When the dissociation step *BHOH → *BH + *OH on the (321) facet of Mo is calculated with rev-vdW-DF2, the TS B···O distance (bond cleavage) is 1.98 Å, the ν$_{imag}$ of the transition state (magnitude, slab frozen) is 340 cm-1, the q$_{Bader}$(ads) at the TS is -1.06 e and the ZPE difference between transition state and initial state is -0.06 eV.